First-principles data

SevenNet-0 (machine-learned potential) run on Fe2PtPd [I4/mmm] finished: atomic volume = 13.8 Å^3/atom
DFT (PBE) run on ordered PbHf0.5Ti0.5O3 [P4mm], under an applied pressure of 5 GPa finished: atomic volume = 13.2 Å^3/atom
DFT (PBEsol) run on Li3Ag [Fm-3m] finished: atomic volume = 16.4 Å^3/atom
DFT (LDA) run on Sc2Ge2O5 [P-3m1] finished: atomic volume = 12.4 Å^3/atom
PET-OMat-S (machine-learned potential) run on MgFeO2 [R-3m], (0001) in-plane biaxial strain of +0.8% finished: atomic volume = 10.2 Å^3/atom
DFT (PBE) run on Pt3Zn5 [Pmm2], +0.75% biaxial strain in the (001) plane finished: atomic volume = 14.9 Å^3/atom
PET-MAD-S 1.6+D3(BJ) (machine-learned potential) run on YScAlN3 [P2/c] finished: atomic volume = 11.3 Å^3/atom
DFT (PBE) run on SnSi2O6 [C222], under an applied pressure of 7.5 GPa finished: atomic volume = 15.0 Å^3/atom
PET-OMat-S (machine-learned potential) run on L11 PtPd finished: atomic volume = 15.4 Å^3/atom
DFT (PBEsol) run on FeCoB2 [I-4m2], +2% uniaxial strain along [100] finished: atomic volume = 7.8 Å^3/atom
DFT (PBE) run on Si2Ge [P6_3/mmc] finished: atomic volume = 16.6 Å^3/atom
DFT (PBEsol) run on AgIn [P-6m2], (11-20) in-plane biaxial strain of +1% finished: atomic volume = 19.9 Å^3/atom
DFT (PBEsol) run on ordered In0.2Ga0.8P0.6As0.4 [R3m] finished: atomic volume = 22.1 Å^3/atom
DFT (PBE) run on ordered AlSb0.5P0.5 [R-3m] finished: atomic volume = 19.9 Å^3/atom
DFT (PBEsol) run on TiP [P6_3/mmc] finished: atomic volume = 15.0 Å^3/atom
PET-OMAD-S (machine-learned potential) run on YReOs2Si2 [Cmmm], under an applied pressure of 3 GPa finished: atomic volume = 15.8 Å^3/atom